When the recoil ejection of Ru from the surface of bare Ru(0001) slab (primary knock-on atom: outermost Ru with 9 Ru–Ru bonds to the surface, 8.643 eV along the outward normal, 0.76 nm² simulation cell, 0 K, one trajectory) is calculated with r2SCAN molecular dynamics, the rise of the Ru (at 137.6 fs) is 3.58 Å, the rise of the Ru (at 173.6 fs) is 4.05 Å and the rise of the Ru (at 215.6 fs) is 4.53 Å.